First-principles data

crystal	symmetry	case	functional	result
A15 V3Ga	Pm-3n	-	PET-OMat-S (machine-learned potential)	ΔEf -0.17 eV/atom
Sc3InSe3S3	R3	2 + 2 superlattice	hybrid DFT (HSE06)	computed E_gap 1.91 eV
Pt2B	Pnnm	-	mBEEF	computed E_gap 0.00 eV
MnCu₂Ag₂ZnAl₂	No. 99	1 + 1 superlattice	PET-OMat-S (machine-learned potential)	Voigt–Reuss–Hill shear modulus 34.14 GPa; aggregate Young's modulus Y (VRH) 92.45 GPa; highest Γ-point phonon frequency of the simulation cell 259.5 cm^-1; Poisson's ratio (Voigt–Reuss–Hill average) 0.354; longitudinal sound velocity vl (polycrystalline) 4.542 km/s; transverse sound velocity vt of the polycrystalline aggregate 2.159 km/s
HfTiGe₂O₈	No. 13	2 + 2 superlattice	DFT (PBEsol)	cell volume per atom 9.8 Å³ per atom
AgGa₃P₂Se₂	No. 115	-	DFT (r2SCAN)	ΔEf -0.51 eV/atom
Al₂SeSCl₂	No. 6	-	r2SCAN+D3(BJ)	ΔEf -1.44 eV/atom
Pt₂Ge₂TeSe	No. 4	2 + 2 superlattice	PET-MAD-S 1.6 (machine-learned potential)	cell volume per atom 19.8 Å³ per atom